Calculated properties

Si(111) slab with H atoms on the remaining surface sites, band of the antisymmetric deformation of GeH3 bonded to Si (2 modes per cell) at the reacting site after the step GeH4(g) → GeH3* + H* (at two neighbouring top atoms (bare Si and bare Si)), cell covering 1.2 square nanometres / PBEsol (remark: not checked against measurements; the product may have lower forms; rough, from few k-points) / in-plane IR intensity per cell (x + y) 120 km/mol
α-cristobalite SiO2(101) with a single-silanol density of 4.9 nm⁻², band of the O-H stretch of weakly hydrogen-bonded OH bonded to Si (one mode per cell) at the reacting site after the step O-H* + SiH3(NiPr2) → O-SiH3* + HNiPr2, cell covering 1.6 square nanometres / PBEsol (remark: not checked against measurements; the product may have lower forms) / I_IR per cell (E ⊥ surface) 0.1 km/mol